Simulation summary

With r2SCAN+SOC, we obtain for a neutral Ag interstitial in Mg3Y3AuAgCu (P3) (27-atom cell, from the pure elements) (remark: doubtful: it includes the strain energy of another functional's geometry) a formation enthalpy of 1.3 eV.
Calculations on PtCoMn4 (P21/m) with DFT-HSE06 (remark: doubtful) yield an enthalpy of formation of -0.2 eV/atom.
Calculations on Bi2O2Te (bismuth oxytelluride) (I4/mmm) with mBEEF yield an electronic density of states near the Fermi level (within about 0.4 eV) of 0.052 states/eV per atom.
With DFT-r2SCAN, we obtain for a N substitutional on Se (NSe) in Se1 Ta2 (P4/nmm) (1 in 8) an electronic density of states near the Fermi level (within about 0.4 eV) of 0.463 states/eV per atom.
With DFT (LDA), we obtain for a neutral vacant P site (VP) (site 2 of 3) in Ga8 P5 Sb3 (R3) (32-atom cell, from the pure elements) (remark: doubtful: it includes the strain energy of another functional's geometry) a formation enthalpy of 1.4 eV.
Calculations on Al3 Ca3 Sn2 Zn1 (P-62m) with PET-OMat-S (machine-learned potential) yield a Voigt–Reuss–Hill shear modulus of 29.69 GPa, a VRH-averaged elastic modulus E of 73.60 GPa, a c11 of 79.54 GPa, a c12 of 28.88 GPa, a c13 of 32.43 GPa and a c33 of 77.27 GPa.
Calculations on Ba6 Mg1 O2 Pb1 (Fm-3m) with DFT-HSE06 (remark: doubtful) yield a mixing energy relative to Ba3MgO and Ba3PbO in the Pm-3m structure of 34.34 meV atom⁻¹.
With r2SCAN+rVV10, we obtain for the (100) face of Al1 Rh2 Ta1 (I4/mmm) (10.1 Å film) (remark: doubtful: it includes the strain energy of another functional's geometry) a surface energy σ of 2.8 J/m2.
With DFT-r2SCAN, we obtain for In3PAs2 (I-4m2) a lattice parameter a of 4.274 angstrom, a unit-cell parameter c of 18.10 angstrom, a density of 5.277 g cm⁻³, an average nearest-neighbor distance of 2.606 angstrom and a min. internuclear distance of 2.578 angstrom.
Calculations on an Ir substitutional on Ni (IrNi) (site 1 of 2) in Ni4 O8 Sr1 (R-3m) (1 in 8) with vdW-DF2 yield an electronic density of states near the Fermi level (within about 0.4 eV) of 0.557 states/eV per atom, an electron spin polarization in an energy window around EF of 42.07 %, a net spin magnetic moment per cell of 2.748 μB and a largest atomic spin magnetic moment of 1.128 μB.
Calculations on a 2D form of Al1 Cl6 In1 (C2) (1 layer) with r2SCAN+rVV10 yield a calculated Eg (direct) of 4.708 eV.
With DFT-r2SCAN, we obtain for the (110) face of Co1 Mo1 Nb2 (Fm-3m) (6.6 Å film) (remark: doubtful) a surface energy σ of 2.6 J/m2.
With DFT-PBEsol, we obtain for Ge4 N8 Si1 Sn1 (R3m) a compression modulus of 231 GPa.
With r2SCAN+SOC, we obtain for the (110) face of Au1 Cu2 (I4/mmm) (4.3 Å film) an electronic density of states near the Fermi level (within about 0.2 eV) of 0.334 states/eV per atom.
Calculations on Se2 Te1 Zn3 (P6_3mc) with BEEF-vdW (remark: doubtful: it includes the strain energy of another functional's geometry) yield an enthalpy of formation of -0.6 eV/atom.
With r2SCAN+D3(BJ), we obtain for a Cl substitutional on Se (ClSe) (next to 3 Ti) in S2 Se4 Sn2 Ti1 (P-3m1) (1 in 16) (remark: doubtful) an energy of substitution of -1.0 eV.